An Os self-interstitial (Os(i)) in OsSi (Pm-3m, #221) was studied in RPBE + transition-state theory with r2SCAN vibrations (remark: the same calculation in r2SCAN missed its lab check on diffusion in compounds; a lower path may exist), where its log10 of the defect diffusion coefficient in cm²/s at 300 °C equals -8.4. the Mo atom adsorbed on Si-terminated MoSi2(101) (C11b phase) (ideal cut, lowest-energy termination) was studied in r2SCAN + transition-state theory with r2SCAN vibrations (remark: this method missed its lab check on pure metals' adatoms; a lower path may exist; this ideal face wouldn't be stable in equilibrium), where its log10 D of the defect itself, not weighted by its concentration, in cm²/s at 300 °C across [010] equals -15.8. Within PBEsol + transition-state theory with r2SCAN vibrations, the Si monovacancy on C11b WSi2(112) with Si termination (top atoms shifted to the lowest form found in the cut's own cell) (remark: the same calculation in r2SCAN missed its lab check on pure metals' adatoms; may depend on the cell's size; this form of the face wouldn't be stable in equilibrium) is found to have a log10 D_defect (cm²/s) at 300 °C, ∥ [11-1] of -10.8.